Within r2SCAN with half a core hole, the O atom (of those within 4 Å) whose 1s level changes most at an O vacancy (charge 0) in low-density a-InGaZnO4 model with ρ = 5.24 g·cm⁻³ (remark: such values missed their lab check; a learned potential made the glass; some sites include a lasting rearrangement of the glass) is found to have a centroid of the O K-edge absorption (over 528 to 548 eV, with 1 eV broadening, calibrated to ZnO's measured peak, mean over 17 sites) of 538.79 eV, a centroid of the O K-edge absorption (over 528 to 548 eV, with 1 eV broadening, calibrated to ZnO's measured peak, lowest of 17 sites) of 538.26 eV, a centroid of the O K-edge absorption (over 528 to 548 eV, with 1 eV broadening, calibrated to ZnO's measured peak, highest of 17 sites) of 539.15 eV, a scatter (1σ) of the centroid of the O K-edge absorption (over 17 sites) of 0.28 eV, a centroid of the O K-edge absorption (over 528 to 548 eV, with 1 eV broadening, calibrated to ZnO's measured peak, mean over the 4 sites where it's bonded to 1 In and 2 Ga) of 538.90 eV and a centroid of the O K-edge absorption (over 528 to 548 eV, with 1 eV broadening, calibrated to ZnO's measured peak, mean over the 3 sites where it's bonded to 1 In, 1 Ga and 1 Zn) of 538.70 eV.